Q: What does PBEsol give for lead scandium niobate (Pb₂ScNbO₆) (space group No. 12)?
A: The hole eff. mass (directional harmonic avg.) is 0.678 m0 and the median photon energy hν for optical transitions is 5.646 eV.

Task: estimate the PBEsol result for YCuSnS₃ (space group No. 11).
Answer: hole eff. mass (directional harmonic avg.) 0.676 m0

Task: estimate the BLYP+D3 result for InGaAl₄Se₆ (space group No. 8).
Answer: hole eff. mass (directional harmonic avg.) 1.286 m0

Q: What does PBEsol give for Cd₃Mg₅Se₄Te₄ (space group No. 160)?
A: The hole eff. mass (directional harmonic avg.) is 0.331 m0.

Q: What does TM give for NaGaP (space group No. 12)?
A: The hole eff. mass (directional harmonic avg.) is 0.601 m0.

Q: What does LAK give for Na4MgSi2Se6 (space group C2) (-3% uniaxial strain along [100], other dimensions held) (remark: doubtful)?
A: The hole eff. mass (directional harmonic avg.) is 1.433 m0.

Q: What does r2SCAN give for MgHgGe₂P₄ (space group No. 82) (uniaxial [001] strain of -2.4%)?
A: The hole eff. mass (directional harmonic avg.) is 0.274 m0, the median photon energy hν for optical transitions is 4.010 eV, the ΔE vs. the undeformed cell is 2.387 meV atom⁻¹ and the tension-positive uniaxial stress is -1.347 GPa.

Q: What does r2SCAN give for Li₂MgSnSe₄ (space group No. 82)?
A: The hole eff. mass (directional harmonic avg.) is 0.609 m0.

Q: What does HSE06 give for Cs₂K₂HfS₄ (space group No. 21) (remark: doubtful)?
A: The hole eff. mass (directional harmonic avg.) is 6.328 m0.

Q: What does r2SCAN give for PbSnS3 (space group P4/mbm) (remark: doubtful: the gap is so narrow that the bands may be inverted)?
A: The hole eff. mass (directional harmonic avg.) is 0.508 m0.

Q: What does r2SCAN give for BeAs2 (space group C2/c) (+1.6% biaxial strain in the (001) plane)?
A: The hole eff. mass (directional harmonic avg.) is 0.189 m0, the ΔE vs. the undeformed cell is 4.239 meV atom⁻¹ and the half-trace of the in-plane stress tensor (compression negative) is 2.214 GPa.

Task: estimate the optB88-vdW result for C₂₈H₁₀F₈Te₄ (space group No. 14) (remark: doubtful).
Answer: hole eff. mass (directional harmonic avg.) 1.934 m0